Calculations on Pd migration by the vacancy mechanism in TiSi2 (space group Cmcm) (on Si's site, paired with a vacancy of Si, axes a < c < b) with DFT-r2SCAN (remark: this method missed its lab check) yield a diffusion activation energy at constant vacancy concentration of 1.41 eV.
With RPBE on r2SCAN geometries, we obtain for Zn diffusion by exchange with a vacancy in MoN (space group Pnma) (on the Mo site, paired with a V_Mo, axes b < c < a) (remark: the same calculation in r2SCAN missed its lab check; the perfect host can distort, which makes this less sure; a structure wasn't relaxed in its final electronic state) a diffusion activation energy at constant vacancy concentration of 2.59 eV.
Calculations on Sn diffusion by exchange with a vacancy in RuSi (space group Pm-3m) (starting from an Sn_Ru–V_Ru pair, whose minimum-energy arrangement puts Sn on the Si sublattice) with optB86b-vdW on r2SCAN geometries (remark: the same calculation in r2SCAN missed its lab check; may not be converged with the cell's size; an upper bound) yield a diffusion activation energy at constant vacancy concentration of 2.64 eV.
Calculations on K diffusion by exchange with a vacancy in ZrC (space group Fm-3m) (substituting for Zr, as a complex with a vacant Zr site) with DFT-r2SCAN (remark: this method missed its lab check; a lower path may be missing) yield a diffusion activation energy at constant vacancy concentration of 0.25 eV.
Calculations on Ir diffusion by exchange with a vacancy in TiN (space group Fm-3m) (substituting for N, as a complex with a vacant N site) with optB86b-vdW on r2SCAN geometries (remark: the same calculation in r2SCAN missed its lab check) yield a diffusion activation energy at constant vacancy concentration of 3.11 eV.
Calculations on La diffusion by exchange with a vacancy in OsAl (space group Pm-3m) (substituting for Al, as a complex with a vacant Al site) with PBEsol on r2SCAN geometries (remark: the same calculation in r2SCAN missed its lab check; an upper bound) yield a diffusion activation energy at constant vacancy concentration of 3.49 eV.
With optB86b-vdW on r2SCAN geometries, we obtain for Fe diffusion by exchange with a vacancy in Pd$_2$Si (space group P-62m) (substituting for Pd, as a complex with a vacant Pd site) (remark: the same calculation in r2SCAN missed its lab check; a lower path may be missing) a diffusion activation energy at constant vacancy concentration of 0.93 eV.
With PBEsol on r2SCAN geometries, we obtain for Zn diffusion by exchange with a vacancy in TiSi (space group Pnma) (on the Si site, paired with a V_Si, axes b < c < a) (remark: the same calculation in r2SCAN missed its lab check) a diffusion activation energy at constant vacancy concentration of 2.96 eV.